First-principles data

PBEsol ΔSCF on r2SCAN+rVV10 geometries gives a surface Ru atom (bonded to H and 9 Ru, and to C and Hf of the adsorbate; 0.1 Å above the adsorbate-free surface's top heavy atom) beside reacted Hf(MeCp)2Me(OMe) (split into C13H17HfO (on Ru) and CH3 (on Ru)) on bare Ru(0001) (coverage 0.63 per nm²) (remark: its lab check passed, but had no case like this; other products may be lower) a core-level Ru 3d5/2 binding energy (from the Fermi level, calibrated to one measured line) of 279.75 eV and a core-level Ru 3d5/2 binding-energy shift (relative to the substrate's own line) of -0.25 eV.